formula  symmetry  functional  result  expt.
SnHfO4  Pnc2  TPSS  computed band gap 3.2 eV  -
Lu2CoGe4  Cmcm  DFT-PBE  cell volume per atom 19 Å³ per atom  -
ditantalum carbide  Fd-3m  DFT-r2SCAN  enthalpy of formation -0.5 eV per atom  Ta2C (P-3m1): formation enthalpy -208.4 kJ/mol (298.15 K)
WHfS4  P-6m2  rVV10  near-Fermi-level density of states (DOS, window half-width ≈ 0.2 eV) 0.231 states/eV per atom  -